[r2SCAN+D4] AuSO4 (I-4): density of electronic states g(E) within roughly 0.2 eV on either side of the Fermi level = 0.675 states/eV per atom
[DFT-HSE06] Ni5Sb (Cmmm): density of electronic states g(E) within roughly 0.4 eV on either side of the Fermi level = 0.671 states/eV per atom
[mBJ] alpha-SnS, -2.4% equibiaxial strain in (010): calculated Eg = 1.31 eV; vs observed: unstrained SnS (orthorhombic, Pnma): band gap 1.08 eV (single crystal, 300 K, indirect, optical absorption)
[HSE06+D3(BJ)] Pt2SnHfSe8 (P2/m), +2.4% [100] uniaxial strain, lateral dimensions fixed: calculated Eg = 0.46 eV
[DFT-PBEsol] Au4SrSb (F-43m): volume per atom = 21.0 Å^3/atom
[optB88-vdW] Al2CuCo3 (P4mm), -3% equibiaxial strain in (001): density of electronic states g(E) within roughly 0.2 eV on either side of the Fermi level = 0.821 states/eV per atom, degree of spin polarisation around EF = -42.47 %, largest local spin magnetic moment μ_spin = 1.291 μ_B, strain energy = 9.918 meV per atom, ⟨σ∥⟩ (tension positive) = -4.247 GPa
[DFT-r2SCAN] HfTa3C4 (Pm-3m): density of electronic states g(E) within roughly 0.2 eV on either side of the Fermi level = 0.271 states/eV per atom
[DFT (LDA)] A15 IrV3: density of electronic states g(E) within roughly 0.2 eV on either side of the Fermi level = 0.668 states/eV per atom